Simulation summary

Na₂SnBr₄ (Cmmm, no. 65), neutral vacant Br site (4-fold site), 28-atom cell, chemical potentials of the pure elements by LDA (remark: doubtful: it includes the strain energy of another functional's geometry) -> formation energy E_f 3.45 eV